DFT results

Crystal  Symmetry  System  Functional  Remark  Result
gas-phase ligand-exchange reaction MoOCl4 + SiH2Cl2 → MoH(O)Cl3 + SiHCl3  -  -  PW6B95-D3(BJ)//ωB97X-D3(BJ)  not checked against measurements  activation enthalpy at 298 K (from separated reactants, singlet path) 59.1 kJ/mol
rutile stannic oxide  -  carbon on the oxygen site (CO), charge +4, atom: Sn with 5 O at 1.99 to 2.36 Å and 1 C at 2.35 Å, 2.1 Å from the defect  HSE06 ΔSCF on r2SCAN geometries  such values missed their lab check, which had only other elements; metastable, as the same atoms form a lower defect; a lower, rearranged state exists  core-level Sn 3d binding-energy shift (relative to the perfect crystal) 1.50 eV
amorphous SiOCN with 11% H (modelled as Si40O40N18C10H14)  -  reaction Si-O + NH3 → Si-NH2 + H-O of one molecule with one Si-O bond, at one 1.65 Å bond picked for a low transition state and for a low product, with the attacked Si bonded to 2 O and 2 N, and the leaving O to 2 Si at an angle of 134° to the bond, at the transition state  r2SCAN+rVV10  the glass is a bond-switching model  Bader charge of the attacked Si 3.13 e; Bader charge of the leaving O -1.55 e; Bader charge of the molecule's N -1.52 e; Bader charge of the transferred H 0.57 e
surface reaction C2H2* + O* ⟶ CHC* + OH* on the W(110) slab  -  -  r2SCAN+rVV10//rev-vdW-DF2  not checked against measurements  reaction energy (each species adsorbed separately) 1.30 eV
AlH2(CF3)⁻(g) → AlH2⁻(g) + CF3(g)  -  -  ωB97M-V//ωB97X-D3(BJ)  not checked against measurements  dissociation energy at 0 K 3.33 eV
nickel monoaluminide  Pm-3m, cubic  anti-site disordering, long-range order parameter 0.00, where 1 is ordered and 0 random  r2SCAN on PBEsol geometries  the lattice partly rebuilt itself on relaxing; a cell changed shape, which a film might not allow  rough share of the projected density of states at the Fermi level (on Ni) 92 %; rough share of the projected density of states at the Fermi level (on Al) 8 %
gaseous RhF6  -  name: rhodium hexafluoride  ωB97M-V//ωB97X-D3(BJ)  not checked against measurements; far from the other functionals  adiabatic ionization energy (the cation is in loosely held pieces) 13.35 eV; vertical electron affinity 6.65 eV; adiabatic electron affinity 6.87 eV; anion vertical detachment energy 7.10 eV
Ir(CH2CHCHCH2)_ads → Ir_ads + CH2CHCHCH2_ads on iridium (111)  -  -  r2SCAN+rVV10//rev-vdW-DF2  the same calculation in rev-vdW-DF2 missed its lab check  activation barrier from the adsorbed reactant 1.03 eV
isolated Ca⁰–Kr⁰ atom pair  -  lowest electronic state found, classical scattering by the repulsive part of the potential, by centre-of-mass energy  scalar-relativistic r2SCAN  not checked against measurements  momentum-transfer cross section (at 100 eV) 4.47 Å²; momentum-transfer cross section (at 300 eV) 2.54 Å²; momentum-transfer cross section (at 1000 eV) 1.21 Å²; momentum-transfer cross section (at 3000 eV) 0.587 Å²
the aqueous cleavage of the Si-O bond of Si(OH)F2-OSi(OH)3 (a cluster model of SiO2) by OH⁻  -  3 further explicit waters, etchant at 1 mol/L, associative path  r2SCAN-D4/SMD//B3LYP-D4  this method missed its lab check  Gibbs energy of the reactant complex relative to the separated reactants (25 °C) -57.5 kJ/mol; Gibbs energy of the first transition state relative to the separated reactants (Si-O forms and H transfer, 25 °C) -18.4 kJ/mol; Gibbs energy of the intermediate relative to the separated reactants (adduct, 25 °C) -68.4 kJ/mol; Gibbs energy of the second transition state relative to the separated reactants (Si-O breaks, 25 °C) -16.6 kJ/mol; Gibbs energy of the product complex relative to the separated reactants (25 °C) -60.9 kJ/mol
TiAl  P4/mmm  N trapped at a vacancy of Ti, N next to 2 Al and 3 Ti  r²SCAN  run without spin, though r2SCAN would give the crystal moments  shortest N-Al distance 1.98 Å; shortest N-Ti distance 2.00 Å; distance of N from the nearest ideal Ti site (a vacated one) 1.91 Å
Na interstitial in a-MgSiO3  -  Fermi level at mid-gap  HSE06 on r2SCAN geometries  not checked against measurements; a learned potential made the glass  most stable charge state 1 e
Zr2PbC  P63/mmc  r2SCAN structure  LAK  -  ballistic conductance per area (across the (0001) plane) 0.270 ×10¹⁵ S/m²; ballistic conductance per area (across the (10-10) plane) 0.628 ×10¹⁵ S/m²; ballistic conductance per area (across the (11-20) plane) 0.627 ×10¹⁵ S/m²; ballistic conductance per area (across the (10-11) plane) 0.622 ×10¹⁵ S/m²
[La(OH)2(H2O)5]⁺ cation in water  -  distorted pentagonal bipyramidal, singlet  B3LYP-D4/C-PCM with no outer waters  -  highest harmonic wavenumber 3873 cm-1
cubic gallium(III) arsenide  -  antimony on the arsenic site (SbAs), neutral, 1e20 defects/cm³, 300 K, relaxation-time approximation  r2SCAN + T-matrix and Boltzmann transport  this method missed its lab check  phonon frequency (below which 50% of the heat is carried) 1.7 THz; phonon mean free path (below which 50% of the heat is carried) 180 nm
fcc nickel  -  chromium on a lattice site (CrNi)  RPBE  this method missed its lab check  isotropic principal value of the elastic dipole (positive if it expands the crystal) 1.3 eV